Calculated properties

With PET-OMat-S (machine-learned potential), we obtain for hcp La in P63/mmc (-0.8% biaxial strain in the (0001) plane) a lowest zone-center optical phonon frequency (negative if imaginary) of 17.25 cm⁻¹.

Calculations on In6AsSb5 in P-4m2 with PET-OMat-S (machine-learned potential) yield a lowest zone-center optical phonon frequency (negative if imaginary) of 29.00 cm⁻¹.

Calculations on AlB2N2P in Cm (-1.5% strain along the [001] axis, no transverse cell relaxation) with PBE+D3(BJ) yield a lowest zone-center optical phonon frequency (negative if imaginary) of 170.9 cm⁻¹, a mean high-frequency relative permittivity of 5.933 and an orientationally averaged refractive index in the long-wavelength limit of 2.436.

With PET-OMAD-S (machine-learned potential), we obtain for 2H-CuGaO2 (-1.5% equibiaxial strain in (0001)) a lowest zone-center optical phonon frequency (negative if imaginary) of 47.70 cm⁻¹.

With SevenNet-0+D3(BJ) (machine-learned potential), we obtain for tetradymite-type Sb2SeTe2 (under uniaxial strain of +0.75% in the [11-20] direction) a lowest zone-center optical phonon frequency (negative if imaginary) of 43.25 cm⁻¹.

With PET-OMAD-S (machine-learned potential), we obtain for GaInAs2 in P3m1 a lowest zone-center optical phonon frequency (negative if imaginary) of 35.12 cm⁻¹.

With DFT (PBEsol), we obtain for monoclinic In2Ge2O7 (under uniaxial strain of -2% in the [010] direction) a lowest zone-center optical phonon frequency (negative if imaginary) of -51.42 cm⁻¹, a mean high-frequency relative permittivity of 3.943 and an orientationally averaged refractive index in the long-wavelength limit of 1.986.

Calculations on marcasite-type RuSb2 in Pnnm (-2% biaxial strain in the (001) plane) with r2SCAN meta-GGA yield a lowest zone-center optical phonon frequency (negative if imaginary) of 95.14 cm⁻¹.

Calculations on a 2D sheet of SnSc2Te4 with DFT (PBEsol) yield a lowest zone-center optical phonon frequency (negative if imaginary) of 37.43 cm⁻¹.

With DFT (PBE), we obtain for Ga3PAs2 in Cm a lowest zone-center optical phonon frequency (negative if imaginary) of 65.38 cm⁻¹.

With DFT (PBEsol), we obtain for HfGeO4 in Cmmm (-2.4% equibiaxial strain in (010)) a lowest zone-center optical phonon frequency (negative if imaginary) of 73.33 cm⁻¹, a mean high-frequency relative permittivity of 4.549 and an orientationally averaged refractive index in the long-wavelength limit of 2.133.

Calculations on 2H-MoTe2 in P6_3/mmc (+4.5% equibiaxial strain in (0001), other strain components zero) with DFT-LDA yield a lowest zone-center optical phonon frequency (negative if imaginary) of 20.37 cm⁻¹.